{"compound": "HfZrSeS3", "system": "two-dimensional crystal", "method": "PBE", "remark": "doubtful: it includes the strain energy of another functional's geometry", "alloy formation energy referenced to the corresponding HfZrS4 and HfZrSe4 sheets [meV/atom]": 0.433}